Calculations on As4BeMgSn2 (space group I-4) with r²SCAN+rVV10 yield a Sn 5s electron count per atom (filled states) of 1.3, a mean energy of the filled tin 5s states measured from the valence band edge of -7.78 eV, a Sn 5p electron count per atom (filled states) of 2.2, an As 4s electron count per atom (filled states) of 1.6, a mean energy of the filled arsenic 4s states measured from the valence band edge of -10.68 eV and an As 4p electron count per atom (filled states) of 3.9.
With r²SCAN+rVV10, we obtain for C31H34Co3O6P3 (space group P1) a P 3p electron count per atom (filled states) of 2.5, a mean energy of the filled phosphorus 3p states measured from the valence band edge of -4.45 eV, an O 2p electron count per atom (filled states) of 4.5 and a mean energy of the filled oxygen 2p states measured from the valence band edge of -6.35 eV.
With DFT (r2SCAN), we obtain for HfRu2Sb (space group P4/mmm) a Sb 5p electron count per atom (filled states) of 3.2 and a normalized first moment of the occupied Sb 5p projected density of states about EF of -5.43 eV.
With DFT (r2SCAN), we obtain for LaPtZn (space group P-62m) a Zn 3d electron count per atom (filled states) of 10 and a normalized first moment of the occupied Zn 3d projected density of states about EF of -7.28 eV.
With r²SCAN+rVV10, we obtain for AgScCl4 (space group C2/m) an Ag 4d electron count per atom (filled states) of 9.9, a mean energy of the filled silver 4d states measured from the valence band edge of -1.95 eV, a Sc 3d electron count per atom (filled states) of 1.5, a Cl 3p electron count per atom (filled states) of 5.5 and a mean energy of the filled chlorine 3p states measured from the valence band edge of -3.26 eV.
Calculations on ordered FeGa0.5Al0.5 (space group Pmmm) with DFT (r2SCAN) yield a Fe 3d electron count per atom (filled states) of 6.8, a normalized first moment of the occupied Fe 3d projected density of states about EF of -2.67 eV, a Ga 4s electron count per atom (filled states) of 1.1, a normalized first moment of the occupied Ga 4s projected density of states about EF of -7.56 eV, a Ga 4p electron count per atom (filled states) of 2.5 and a normalized first moment of the occupied Ga 4p projected density of states about EF of -4.26 eV.
Calculations on O4PoRa2 (space group I4/mmm) with DFT (r2SCAN) yield a Po 6p electron count per atom (filled states) of 1.7, a mean energy of the filled polonium 6p states measured from the valence band edge of -5.96 eV, an O 2p electron count per atom (filled states) of 5.1 and a mean energy of the filled oxygen 2p states measured from the valence band edge of -3.55 eV.
Calculations on BaGa2MgPd (space group Imm2) with DFT (r2SCAN) yield a Ba 5p electron count per atom (filled states) of 5.9, a normalized first moment of the occupied Ba 5p projected density of states about EF of -13.43 eV, a Pd 4d electron count per atom (filled states) of 9.5, a normalized first moment of the occupied Pd 4d projected density of states about EF of -2.97 eV, a Ga 4s electron count per atom (filled states) of 1.4 and a normalized first moment of the occupied Ga 4s projected density of states about EF of -5.99 eV.